At the TPSS level, the (010) surface of B4PAs2Sb (Cm) (8.5 Å film) shows a calculated band gap of 0.50 eV.
According to HSE06, Hg2ZnCd3S2Se4 (P1) has a density of 6.093 g/cm³, a mean distance to the nearest neighbour of 2.513 Å, a lattice constant a of 7.327 Å, a lattice constant b of 7.338 Å, a lattice constant c of 7.339 Å and a mean distance from Zn to its 4 nearest neighbours of 2.460 Å.
According to PBEsol, AgHfSc(1 0 0) surface (Pnma) (d_slab = 9.5 Å) has a surface energy of 1.74 J/m2.
According to r²SCAN, SrGa2Al6 (P4/mmm) has a lattice constant a of 4.139 Å and a lattice constant c of 9.822 Å.
At the optB88-vdW level, the (110) surface of Hf3RuCu2 (P4/mmm) (9.1 Å film) shows a work function of 3.86 eV.
According to r²SCAN, manganese substituting for tantalum (Mn_Ta) (site 3 of 4) in V₂Ta₄C₃ (P3m1) (1/16 substitution) has a substitution energy of 1.42 eV.
At the r2SCAN+D3(BJ) level, a 2D slab of ZnS₂C₂O₆F₆ (R3̄) (2L) shows an ionization energy of 7.98 eV.
At the HSE06 level, TaRh3 (P63/mmc) shows a calculated band gap of 0.00 eV.
At the PBEsol level, the (100) surface of TbIr2Si2 (I4/mmm) (6.1 Å film) shows a calculated band gap of 0.00 eV.
According to r²SCAN, LaYAl2 (P4/mmm) has a density of states within about 0.2 eV of the Fermi level of 0.403 states/eV per atom and a mean Fermi velocity of 5.025 10⁵ m/s.
At the PBEsol level, IrW(1 1 0) surface (P4/mmm) (d_slab = 9.7 Å) shows a calculated band gap of 0.00 eV.
At the PBEsol level, Fr4RbBr5 (Immm) shows a lowest optical phonon at the zone centre (negative if imaginary) of 19.45 cm⁻¹.